r2SCAN+rVV10 run on h-BN [P63/mmc], Ru on B's site (remark: the spin is unsure) finished: unpaired electrons (charge +2) = 1, unpaired electrons (charge +1) = 0.0, unpaired electrons (charge 0) = 1, unpaired electrons (charge -1) = 0.0, unpaired electrons (charge -2) = 1, local moment on the Ru atom (charge +2, in its PAW sphere) = 0.52 μB
HSE06 on r2SCAN geometries run on amorphous InGaZnO4 with a low mass density of 4.75 g cm⁻³, O atom (bonded to 2 In and 1 Ga at 1.81 to 2.12 Å), melt-quench model no. 8, without defects (remark: such values missed their lab check; a learned potential made the glass) finished: quadrupole coupling C_Q of ¹⁷O = 4.95 MHz
r2SCAN+rVV10 run on bare W(110) slab, surface W atom (bonded to 10 W, and to S of the adsorbate; level with the adsorbate-free surface's top heavy atom; one of 2 alike) beside reacted HexSH (split into C6H13S (on W) and H (on W)), areal coverage of 0.88 per square nanometer (remark: other products may be lower) finished: shortest bond length W-W = 2.69 Å, longest bond length W-W = 3.22 Å, bond length W-S (to the adsorbate) = 2.41 Å
optB86b-vdW on r2SCAN geometries run on ZrN [Fm-3m], dissolved Ru, rich limits set by the pure elements or spontaneous vacancies, ignoring other compounds (remark: the same calculation in r2SCAN missed its lab check) finished: equilibrium activation energy of diffusion by N vacancies, from its most stable site (Zr-rich) = 3.09 eV, equilibrium activation energy of diffusion by N vacancies, from its most stable site (N-rich) = 10.53 eV
scalar-relativistic PBE0 run on an isolated pair of neutral Ag and Os atoms, lowest electronic state found, classical scattering by the repulsive part of the potential, by centre-of-mass energy (remark: not checked against measurements) finished: momentum-transfer cross section (at 100 eV) = 5.20 Å², momentum-transfer cross section (at 300 eV) = 3.42 Å², momentum-transfer cross section (at 1000 eV) = 2.03 Å², momentum-transfer cross section (at 3000 eV) = 1.15 Å²
rev-vdW-DF2 run on the reaction COH* → OH* + C* on Si-terminated tetragonal WSi2(112) (remark: this method missed its lab check; the surface itself rearranges) finished: activation barrier from the adsorbed reactant = 0.96 eV
r2SCAN run on rock salt AlN with compensating vacancies on 4.17% of the cation sites and compensating vacancies on 4.17% of the N sites, no external stress, supercell composition Al46N46 (remark: the same calculation in r2SCAN+rVV10 missed its lab check) finished: energy relative to the wurtzite phase = 277.1 meV per formula unit
PBEsol on r2SCAN geometries run on Ti at an Ta site in a-Cu50Ta50, average over sites (remark: the same calculation in r2SCAN missed its lab check; a learned potential made the glass; only 2 sites gave a value; sites were chosen for an easy hop of the host's atom) finished: activation energy of the vacancy hop relative to Ta's own (barrier difference less binding) = -0.28 eV
HSE06 run on monoclinic hafnium oxide [No. 14], pair made of a Zr dopant on a Hf site and an O vacancy (Zr_Hf–V_O), on O bonded to 3 Hf at 2.08 Å on average, magnetization 0 μB per cell at charge +2 and 1 μB per cell at charge +1 (remark: such energies were too low in their lab check) finished: vertical emission energy if radiative (electron capture at charge +2) = 0.92 eV, vertical photoionization energy (electron release from charge +1) = 3.34 eV
LAK run on TaInSe2 [No. 187], crystal structure from r2SCAN (remark: the lattice has imaginary phonons at 295 K in one or more functionals) finished: mean Fermi velocity = 6.40 ×10⁵ m/s
ωB97M-V/SMD//B3LYP-D4 run on second transition state in the aqueous cleavage of the B-F bond of [B(OH)2F-F]⁻ by water (helped by HF), 3 further explicit waters, etchant at 1 mol/L, dissociative path; at this point: B-O forms and H transfer finished: intrinsic atomic orbital charge on the central B = 1.00 e, intrinsic atomic orbital charge on the leaving F = -0.60 e, B-O Wiberg bond order (forming bond) = 0.26
r2SCAN+rVV10 run on (0001)-oriented α-Al2O3 with its surface hydroxylated to 15.3 bridging OH per nm², surface O atom (bonded to 2 Al, and to Al of the adsorbate; accepting an H bond from O; 0.1 Å below the adsorbate-free surface's top heavy atom) beside the adsorbed product of the step O-AlMe(OiPr)* + H2O → O-Al(OH)(OiPr)* + CH4 (earlier: AlMe2(OiPr) monomer binds at O-H and loses Me as CH4), areal coverage of 0.73 per square nanometer (remark: the product may have lower forms) finished: shortest bond length O-Al = 1.79 Å, longest bond length O-Al = 1.90 Å, bond length O-Al (to the adsorbate) = 1.77 Å, hydrogen-bond length from H to its acceptor (accepted from O) = 2.20 Å
optB88-vdW//r2SCAN+rVV10 run on methylated amorphous SiO2 as a model for SiOCH, with 2.8 Si–CH3 nm⁻² and 1.4 OH nm⁻², reaction O-H* + Ru(acac)3 → O-Ru(acac)2* + Hacac (Ru(acac)3 = tris(acetylacetonato)ruthenium) at a full inhibitor layer of bis(dimethylamino)dimethylsilane (bound by SiMe2(NMe2)2 + H* → SiC4H12N* + C2H7N; 0.7 per nm²), lateral cell area: 1.45 nm² (remark: not checked against measurements; one patch of a glass that a learned potential made; the slab may have a lower form) finished: transition-state energy (relative to the separated reactants) = 1.06 eV, reaction energy (from the separated reactants to the adsorbed products) = 0.60 eV, reaction energy (from the separated reactants to the separated products) = 1.27 eV
CCSD(T)//ωB97X-D3(BJ) run on gaseous Si(SiH3)F, name: fluoro(silyl)silicon finished: vertical ionization energy = 8.68 eV, adiabatic ionization energy = 8.28 eV
ωB97M(2)//PBE0-D3(BJ) run on gas-phase reaction WO(OiPr)4 → W(O)H(OiPr)3 + Me2CO (remark: not checked against measurements) finished: activation enthalpy at 298 K (one step) = 171.9 kJ/mol
RPBE//rev-vdW-DF2 run on the reaction MoH2Cp2(g) + 20/3 O3(g) → Mo(s) + 10 CO2(g) + 6 H2(g) (remark: this method missed its lab check, putting depositions too far uphill) finished: electronic reaction energy = -50.01 eV, reaction free energy with each gas at 1 bar (200 °C) = -55.61 eV, reaction free energy with each gas at 1 bar (300 °C) = -56.65 eV, reaction free energy with each gas at 1 bar (400 °C) = -57.71 eV
RPBE run on B20 cobalt monosilicide, Hf dopant on a Co site (Hf_Co) (remark: not checked against measurements) finished: lowest principal value of the elastic dipole (positive if it expands the crystal) = 20.0 eV, middle principal value of the elastic dipole (positive if it expands the crystal) = 20.0 eV, highest principal value of the elastic dipole (positive if it expands the crystal) = 26.3 eV
r2SCAN run on C impurity at an interstitial site in the Σ75 asymmetric GB of fcc Ir, θ = 52.2°, (3 -4 0)/(2 -11 10), site ranked 19 of 160 by stability with a machine-learned interatomic potential (1 = most stable), 0.9 solute atoms/nm² finished: shortest C-Ir distance = 1.93 Å, Bader charge of the C solute = -0.51 e, Voronoi volume of the C solute = 11.6 Å³
ωB97M-V//ωB97X-D3(BJ) run on gaseous In(allyl)2⁻, anion of: bis(allyl)indium finished: ground-state spin multiplicity = 1
PBE0-D3(BJ)//ωB97X-D3(BJ) run on the product complex of the gas-phase ligand exchange TiF4 + AlH(CH3)2 → TiHF3 + Al(CH3)2F, singlet (remark: not checked against measurements) finished: enthalpy at 298 K relative to the separated reactants = -106.3 kJ/mol
HSE06 run on HZO [No. 65], Co dopant on a Zr site (Co_Zr) (remark: this method missed its lab check on levels) finished: emission width at 300 K (electron capture at charge -1) = 0.72 eV
r2SCAN run on a-InGaZnO (In:Ga:Zn = 3:2:1), Ga atom (bonded to 5 O; 3.74 Å from the defect) at interstitial H (charge -1; as a hydroxyl; nearest metals Zn at 2.5 Å, Ga at 2.5 Å, In at 2.7 Å, In at 2.8 Å and Ga at 3.0 Å) (remark: such values missed their lab check; a learned potential made the glass; metals trap two of the electrons, and in HSE06 such forms are almost never as stable as charge +1) finished: quadrupole coupling C_Q of ⁷¹Ga = -12.7 MHz, field-gradient asymmetry η = 0.23
r2SCAN+rVV10 run on rock salt AlN with Ca on 12.5% of the cation sites and Ti on 12.5% of the cation sites, stress-free, one quasi-random Al36Ca6Ti6N48 cell finished: mean Bader charge of Al = 2.52 e, mean Bader charge of Ti = 2.09 e, mean Bader charge of Ca = 1.37 e, mean Bader charge of N = -2.33 e
ωB97M-V//ωB97X-D3(BJ) run on the gas-phase dissociative ionization e⁻ + Ir(MeCp)(chd) → Ir(MeCp) + chd⁺ + 2 e⁻, chd: 1,3-cyclohexadiene (remark: not checked against measurements) finished: thermochemical threshold energy at 0 K = 12.75 eV